First-principles data

SiO2 on the polar faces of 4H-SiC, Si atom (bonded to 4 C at 1.73 to 1.95 Å; 2.8 Å from the defect's centre; 3.7 Å into the 4H-SiC from the interface at the Si face (0001) of 4H-SiC) at a Si vacancy (charge +2; 5.8 Å into the 4H-SiC from the interface at the Si face (0001) of 4H-SiC) in a stack
functional: HSE
remark: one small model of the interface; atoms move off their sites
ground-state intrinsic atomic orbital charge q_IAO of Si: 1.09 e